compound & space group & case & functional & remark & result \\
\hline
ordered Ti$_2$Se$_{0.5}$S$_{0.5}$ & P$\bar{6}$m2 & - & r2SCAN & - & formation enthalpy -0.96 eV atom⁻¹ \\
Sn$_4$As$_7$N & R3 & - & r2SCAN & - & atomic volume 22.6 A^3/atom \\
CaMgVI6 & P312 & -1% biaxial strain in the (0001) plane & r2SCANh & - & highest spin magnetic moment among all atomic sites 2.672 μB \\
F & R$\bar{3}$m & external pressure of 6 GPa & TASK & - & computed band gap E$_g$ 3.21 eV \\
SrMoF$_6$ & I4/m & uniaxially strained by -1% along [110] & vdW-DF-C09 & - & computed band gap E$_g$ 0.00 eV \\
Sc3Zn2In & P4/mmm & - & PBEsol & - & elastic constant C$_{33}$ 104.6 GPa; elastic constant C$_{44}$ 71.70 GPa; Drude ħω_p (rms average over x, y and z) 3.060 eV; Drude plasma frequency for light polarized in the basal plane 3.442 eV; c-axis Drude plasma frequency 2.098 eV; product of resistivity and electron mean free path, averaged over directions 16.48 10⁻¹⁶ Ω m² \\
BiIn$_2$SbTe$_6$ & Pm & - & PBEsol+D3(BJ) & doubtful: it includes the strain energy of another functional's geometry & formation enthalpy -0.16 eV atom⁻¹ \\
InAl$_2$N$_3$ & P$\bar{3}$m1 & external pressure of 9 GPa & RS-DDH & - & computed band gap E$_g$ 4.20 eV \\
FrGaS$_2$ & C2/c & - & r2SCAN+rVV10 & - & directional harmonic mean hole mass ⟨1/m$_h$*⟩⁻¹ 2.268 m_e \\
YScCTe & P$\bar{6}$m2 & - & HISS & - & B$_0$ 104 GPa \\
Co$_2$HfSi$_2$ & I4/mmm & applied [100]–[001] shear of +2.4% & r2SCAN & without LO-TO splitting & highest Γ-point phonon frequency 536 cm-1 \\
InGeGaTe$_3$ & I4mm & (100) plane strained biaxially by +1% & PBEsol & - & E$_{strain}$ 0.769 meV atom⁻¹; average in-plane normal stress (+ tensile, − compressive) 0.549 GPa \\